First-principles data

Within DFT (r2SCAN), rhombohedral In5NP3As in R3m is found to have a volume of 24.1 Å³ per atom.
Within PET-OMAD-S (machine-learned potential), Zr3AlCN in P-3m1 (remark: without LO-TO splitting) is found to have a highest zone-center phonon of 604 cm⁻¹.